## Ta3V4Sn [P4/mmm], neutral V-on-Ta antisite (site 1 of 3), 32-atom cell, from the pure elements
DFT (LDA) results
remark: doubtful: it includes the strain energy of another functional's geometry
ΔEf: 0.35 eV

## Co3RhAs4S4 [R3]
DFT-PBEsol results
strong-absorption onset (α = 10 μm⁻¹): 1.335 eV
reflectance at 589 nm: 53.74 %
index of refraction at 589 nm: 5.101
optical constant k at λ = 589 nm: 2.624
index of refraction at 193 nm: 1.246
optical constant k at λ = 193 nm: 1.991

## ZrTeS4 [No. 10], 2D form, 3 layers
optB86b-vdW results
ionization energy: 6.07 eV

## K3Na3Cd3Sn2PbS12 [C2]
DFT-HSE06 results
strong-absorption onset (α = 10 μm⁻¹): 2.982 eV
reflectance at 589 nm: 15.42 %
index of refraction at 589 nm: 2.293
optical constant k at λ = 589 nm: 0.000
index of refraction at 193 nm: 2.374
optical constant k at λ = 193 nm: 1.506